## weberite-type Pr3NbO7, (101) surface, half a layer of O termination above O and O
r2SCAN meta-GGA results
remark: 4f levels left out
offset of occupied surface levels above the VB edge: 0.16 eV
direction-averaged surface stress (tensile positive): 0.8 N/m